{"formula": "rhombohedral Cu₂NiSc₄Zn", "sg": "#166", "xc": "r²SCAN", "interband ε2 (0.5 eV)": 93, "interband ε2 (0.75 eV)": 31, "interband ε2 (1 eV)": 13, "interband ε2 (1.25 eV)": 7.4, "interband ε2 (1.5 eV)": 8.0, "interband ε2 (2 eV)": 8.4}
{"formula": "orthorhombic Cu₅MgPd₆", "sg": "#71", "xc": "r²SCAN", "interband ε2 (0.5 eV)": 19, "interband ε2 (0.75 eV)": 20, "interband ε2 (1 eV)": 19, "interband ε2 (1.25 eV)": 29, "interband ε2 (1.5 eV)": 30, "interband ε2 (2 eV)": 20}
{"formula": "tetragonal Ca₂Ga₂InRh₅", "sg": "#127", "xc": "r²SCAN", "interband ε2 (3 eV)": 9.3, "interband ε2 (5 eV)": 8.1}
{"formula": "tetragonal AuMg₆Zn", "sg": "#139", "xc": "r²SCAN", "interband ε2 (3 eV)": 3.6, "interband ε2 (5 eV)": 1.1}